Simulation summary

An O atom (bonded to 2 In, 1 Ga and 1 Zn; 3.03 Å from the defect) at interstitial H (charge -1; as H on metal; nearest metals Zn at 1.5 Å, Ga at 2.5 Å, Ga at 2.7 Å, In at 2.9 Å and Ga at 3.0 Å) in amorphous InGaZnO4 generated with a cooling rate of 3 K/ps was studied in LAK on r2SCAN geometries (remark: such values missed their lab check; a learned potential made the glass; usually not the lowest form at this charge; includes a lasting rearrangement of the glass), where its ¹⁷O quadrupole coupling C_Q (eQV_zz/h) equals 2.49 MHz. An O atom (bonded to 2 In and 2 Zn; 3.58 Å from the defect) at interstitial H (charge -1; as a hydroxyl; nearest metals Zn at 2.6 Å, Zn at 2.6 Å, Ga at 2.6 Å, Ga at 2.6 Å and In at 2.9 Å) in amorphous mixed oxide of indium, gallium and zinc in the atomic proportions 1:1:2 was studied in LAK on r2SCAN geometries (remark: such values missed their lab check; a learned potential made the glass; metals trap two of the electrons, and in HSE06 such forms are almost never as stable as charge +1; includes a lasting rearrangement of the glass), where its ¹⁷O quadrupole coupling C_Q (eQV_zz/h) equals 3.78 MHz.